DFT results

Q: What does RPBE//rev-vdW-DF2 give for Si3H8* ⟶ SiH3SiH2* + SiH3* on Co/Si-terminated CoSi(100) with an Cl areal density of 8.5 atoms per nm² (1.17 nm² cell) (remark: the surface itself rearranges; it may split as it lands; no saddle, and the path may rise further; the reactant is unbound in this method, so this means little; the top lies below the separated reactants or products)?
A: The barrier along the proposed path, relative to the adsorbed reactant is 2.81 eV.

Q: What does optB88-vdW//rev-vdW-DF2 give for adsorbed CH2OH on Mo(110) with preadsorbed I at 6.2 atoms/nm² (1.12 nm² cell) (remark: the same calculation in rev-vdW-DF2 missed its lab check on clean surfaces)?
A: The formation energy taking CH4(g), H2O(g) and H2(g) as reference states is 1.30 eV and the ΔE_ads relative to the clean surface (positive = weaker adsorption) is 0.82 eV.

Task: estimate the r²SCAN+rVV10 result for diamond(111), with one H on each top C atom, after adsorbing 6.8 HF per nm² (0.88 nm² cell) (remark: a rebuilt layer, which a real surface needn't reach).
Answer: ⟨q_Bader⟩, added H, CN_F = 1 0.76 e and ⟨d(H–F)⟩ for added H bonded to 1 F 0.960 Å

Task: estimate the rev-vdW-DF2 result for HCO adsorbed on a (10-15) ruthenium surface already carrying 1.8 acetylacetonate groups per square nanometer (1.69 nm² cell, acac: acetylacetonate).
Answer: q_ads (Bader) -0.46 e, adsorbate-induced work function change 0.35 eV and largest harmonic frequency of the adsorbed species 2791 1/cm

Task: estimate the rev-vdW-DF2 result for the decomposition of surface-bound NH3 to surface-bound NH2 and H on Ir(211) with 1.8 coadsorbed CH2CHCH2 per nm² (1.09 nm² cell) (remark: this method missed its lab check on clean surfaces' barriers; any barrier to entering the layer is left out).
Answer: transition-state level on the energy profile, with the gas-phase reactant as zero -0.22 eV

Q: What does DFT (r2SCAN) give for a vacancy–H defect pair (V_Al–H_i) in aluminum nitride (charge -1, C1 but nearly Cs symmetry, local vibrational mode: the 3rd highest of 3, a bend or wag of H across its bond to N)?
A: The fraction of the mode's kinetic energy localized on the defect's H atom is 0.79, the modal KE fraction (N neighbour, 1.03 Å from defect H) is 0.14 and the angle between the c axis and the displacement of the defect H atom is 41 °.

Task: estimate the rev-vdW-DF2 result for Al(acac)3 in the solid state (molecular crystal, space group P21/c, 12 formula units per primitive cell).
Answer: calculated density 1.360 g cm⁻³ and cell edge length parallel to the unique axis 7.400 Å

Q: What does hybrid DFT (HSE06) give for C on O's site in monoclinic ZrO2 [P21/c] (threefold O site, charge -2)?
A: The shortest C–O interatomic distance is 2.67 Å, the C–O stretching force constant for the nearest O atom is 4.8 eV/Å², the d(C–O) for the 2nd closest O atom is 2.69 Å and the bond-stretching force constant between carbon and its 2nd closest oxygen atom is 5.1 eV/Å².

Q: What does HSE06 (relaxed in HSE06) give for the F_O defect in a-In-Zn-O (In/Zn = 1/2) (at an O site originally bonded to Zn at 1.92 Å, Zn at 1.99 Å, Zn at 2.08 Å, In at 2.10 Å) (remark: a learned potential made the glass; not checked against measurements; one site in one model; one of its charges may have a lower form)?
A: The E_CBM - E(−1/+1) is -1.08 eV.

Q: What does DFT (r2SCAN) give for an In atom (bonded to 5 O; 2.00 Å from the defect) at an O vacancy (charge +2; the missing O was bonded to 3 In; nearest metals In at 2.0 Å, In at 2.0 Å, In at 2.2 Å, In at 3.4 Å and In at 3.4 Å) in amorphous InZnO_x (In/Zn = 2/1) (remark: not checked against measurements; a learned potential made the glass; without the cell's charged background, about 0.2 eV higher per unit of positive charge; with the core hole its sign may differ)?
A: The initial-state indium 1s core-electron binding energy minus its mean value in the film without defects is 0.33 eV and the change in the atom's initial-state In 1s binding energy on introducing the defect is 0.21 eV.

Q: What does DD-RSH-CAM give for Cr on Mg's site in MgZn7Se8 [F-43m] (an ordered alloy)?
A: The nearest-neighbour Cr–Se distance, charge state +1 is 2.42 Å, the chromium displacement from the lattice site in the +1 charge state is 0.08 Å, the nearest-neighbour Cr–Se distance, charge state 0 is 2.51 Å, the chromium displacement from the lattice site in the 0 charge state is 0.01 Å, the nearest-neighbour Cr–Se distance, charge state -1 is 2.55 Å and the chromium displacement from the lattice site in the -1 charge state is 0.01 Å.

Q: What does HISS give for an O vacancy with added 2 H near the interface of SiO2 on Si0.75Ge0.25(110) strained to Si (0.3 Å into the amorphous SiO2 from interface 1) (remark: one site in one model; a metastable level in HSE06; the passivant doesn't stay bonded at the defect; the same calculation in HSE06 missed its lab check)?
A: The ε(+2/+1) − E_VBM, Si0.75Ge0.25 is 0.70 eV.